Simulation summary

* Ti3GeC2 (P63/mmc): r2SCAN-L (remark: the same as without the splitting, since it is a metal in r²SCAN-L) highest phonon at Γ with LO-TO splitting 664 cm⁻¹